First-principles data

AmSb (americium antimonide) in R-3m, Ga_Sb center, 1 in 14 by LDA (remark: doubtful) -> density of states N(E) averaged over approximately E_F ± 0.4 eV 2.391 states/eV per atom
ZrCoNiSn in F-43m by HSE06 -> density of states N(E) averaged over approximately E_F ± 0.4 eV 0.650 states/eV per atom